amorphous SiO2 surface with an OH density of 4.1 nm⁻², reaction O-H* + Ru(EtCp)(dmpd) → O-Ru(EtCp)* + Hdmpd (Ru(EtCp)(dmpd) = (2,4-dimethylpentadienyl)(ethylcyclopentadienyl)ruthenium) at a full inhibitor layer of bis(dimethylamino)dimethylsilane (bound by SiMe2(NMe2)2 + H* → SiC4H12N* + C2H7N; 2.1 per nm²), less one molecule per cell,, 1.45 nm² cell, gas at 10 Pa | transition-state theory on r²SCAN+rVV10 (remark: not checked against measurements; from a constrained structure, not a true saddle; one patch of a glass that a learned potential made; the reference layer relaxed to a lower form; the slab has a lower form; with estimated vibrations) | Arrhenius activation energy for reaction from the adsorbed state (250 °C): 1.13 eV | log10 of the prefactor of the reaction from the adsorbed state in s⁻¹ at 250 °C: 13.4 | log10 of the surface reaction rate constant relative to the adsorbed state, k in s⁻¹, T = 250 °C: 2.5 | log10 of the back-reaction rate constant in s⁻¹ at 250 °C: 11.5 | log10 of the reaction probability per surface collision at 250 °C: -10.1